DFT results

## BeCdSn2As4 (I-42m)
r²SCAN+rVV10 shifted to the HSE06 gap results
RI (long-wavelength limit): 3.54
optical permittivity ε_opt: 12.6
refractive index at a wavelength of 589 nm: 4.25
Δn(λ → ∞): 0.039
birefringence value (Δn) at λ = 589 nm: 0.312
threshold energy for direct absorption of 1 per micrometer: 0.75 eV

## NaCuC2 (P4/mmm)
r²SCAN shifted to the HSE06 gap results
RI (long-wavelength limit): 2.07
optical permittivity ε_opt: 4.29
refractive index at a wavelength of 589 nm: 2.27
Δn(λ → ∞): 0.701
birefringence value (Δn) at λ = 589 nm: 0.907
threshold energy for direct absorption of 1 per micrometer: 2.70 eV

## ZnGaAlTe3Se (P1)
r²SCAN+rVV10 shifted to the HSE06 gap results
RI (long-wavelength limit): 2.77
optical permittivity ε_opt: 7.66
refractive index at a wavelength of 589 nm: 3.08
Δn(λ → ∞): 0.062
birefringence value (Δn) at λ = 589 nm: 0.142
threshold energy for direct absorption of 1 per micrometer: 2.54 eV

## SrBi2HfO6 (R3)
r²SCAN shifted to the HSE06 gap+SOC results
RI (long-wavelength limit): 2.26
optical permittivity ε_opt: 5.12
refractive index at a wavelength of 589 nm: 2.37
Δn(λ → ∞): 0.063
birefringence value (Δn) at λ = 589 nm: 0.083
Abbe coefficient: 15

## Hg3CdF8 (Pm-3m)
r²SCAN shifted to the HSE06 gap results
RI (long-wavelength limit): 1.72
optical permittivity ε_opt: 2.98
refractive index at a wavelength of 589 nm: 1.75
Abbe coefficient: 33
threshold energy for direct absorption of 1 per micrometer: 4.00 eV
theoretical E_onset − E_g: 0.70 eV

## LaMoN3 (Ama2)
r²SCAN shifted to the HSE06 gap results
RI (long-wavelength limit): 2.73
optical permittivity ε_opt: 7.44
refractive index at a wavelength of 589 nm: 3.03
Δn(λ → ∞): 0.143
birefringence value (Δn) at λ = 589 nm: 0.319
threshold energy for direct absorption of 1 per micrometer: 2.02 eV

## CuCrZrS4 (P2/m)
r²SCAN shifted to the HSE06 gap results
RI (long-wavelength limit): 3.45
optical permittivity ε_opt: 11.9
refractive index at a wavelength of 589 nm: 3.82
Δn(λ → ∞): 0.330
birefringence value (Δn) at λ = 589 nm: 0.710
threshold energy for direct absorption of 1 per micrometer: 0.93 eV

## Sr6Bi2AsN (P21/c)
r²SCAN+rVV10 shifted to the HSE06 gap results
RI (long-wavelength limit): 2.99
optical permittivity ε_opt: 8.94
refractive index at a wavelength of 589 nm: 3.66
Δn(λ → ∞): 0.054
birefringence value (Δn) at λ = 589 nm: 0.112
threshold energy for direct absorption of 1 per micrometer: 1.10 eV

## YInO3 (R-3c)
r²SCAN shifted to the HSE06 gap results
RI (long-wavelength limit): 1.99
optical permittivity ε_opt: 3.95
refractive index at a wavelength of 589 nm: 2.03
Δn(λ → ∞): 0.104
birefringence value (Δn) at λ = 589 nm: 0.105
Abbe coefficient: 36

## Ca2MgBi2 (Ibam)
r²SCAN+rVV10 shifted to the HSE06 gap results
RI (long-wavelength limit): 3.24
optical permittivity ε_opt: 10.5
refractive index at a wavelength of 589 nm: 4.31
Δn(λ → ∞): 0.071
birefringence value (Δn) at λ = 589 nm: 0.157
threshold energy for direct absorption of 1 per micrometer: 1.59 eV

## Cs2NaYAt6 (Fm-3m)
r²SCAN+rVV10 shifted to the HSE06 gap results
RI (long-wavelength limit): 2.01
optical permittivity ε_opt: 4.05
refractive index at a wavelength of 589 nm: 2.11
Abbe coefficient: 14
threshold energy for direct absorption of 1 per micrometer: 3.77 eV
theoretical E_onset − E_g: 0.15 eV

## TlAlThS4 (P21/m)
r²SCAN+rVV10 shifted to the HSE06 gap results
RI (long-wavelength limit): 2.43
optical permittivity ε_opt: 5.92
refractive index at a wavelength of 589 nm: 2.56
Δn(λ → ∞): 0.027
birefringence value (Δn) at λ = 589 nm: 0.028
Abbe coefficient: 15

## AgPbOBr (P4/nmm)
r²SCAN+rVV10 shifted to the HSE06 gap results
RI (long-wavelength limit): 2.16
optical permittivity ε_opt: 4.66
refractive index at a wavelength of 589 nm: 2.16
Δn(λ → ∞): 0.030
birefringence value (Δn) at λ = 589 nm: 0.234
threshold energy for direct absorption of 1 per micrometer: 1.22 eV

## Rb2PbCoF6 (C2/m)
r²SCAN+U shifted to the HSE06 gap results
RI (long-wavelength limit): 1.59
optical permittivity ε_opt: 2.54
refractive index at a wavelength of 589 nm: 1.61
Δn(λ → ∞): 0.003
birefringence value (Δn) at λ = 589 nm: 0.003
Abbe coefficient: 45

## Rb2NbF7 (C2/c)
r²SCAN shifted to the HSE06 gap results
RI (long-wavelength limit): 1.50
optical permittivity ε_opt: 2.26
refractive index at a wavelength of 589 nm: 1.52
Δn(λ → ∞): 0.028
birefringence value (Δn) at λ = 589 nm: 0.029
Abbe coefficient: 67

## alpha-quartz BeF2 (P3121)
r²SCAN shifted to the HSE06 gap results
RI (long-wavelength limit): 1.33
optical permittivity ε_opt: 1.76
refractive index at a wavelength of 589 nm: 1.33
Δn(λ → ∞): 0.001
birefringence value (Δn) at λ = 589 nm: 0.001
Abbe coefficient: 160
observed: BeF2 (amorphous): refractive index = 1.275 (visible light, printed wavelength doubtful)